Computed values

aluminium nitride, nearest-neighbor C(N)–O(N) pair, charge -1, spin 1/2, about Cs symmetry, nucleus: Al with 4 N at 1.87 to 1.90 Å, 3.13 Å from the atom with the most spin, mean of 2 alike
functional: PBEsol on HSE06 geometries
remark: this charge is never the stable one
²⁷Al CQ: 1.77 MHz
∫(ρ↑ − ρ↓) dV over the atom's Voronoi cell: 0.011 electrons

sapphire (aluminum(III) oxide), nearest-neighbor Ca(Al)–Cl(O) pair, charge +1, spin 1/2, about C1 symmetry, nucleus: Al with 6 O at 1.78 to 2.22 Å, 2.22 Å from the atom with the most spin
functional: PBEsol on HSE06 geometries
²⁷Al CQ: -7.65 MHz
∫(ρ↑ − ρ↓) dV over the atom's Voronoi cell: -0.002 electrons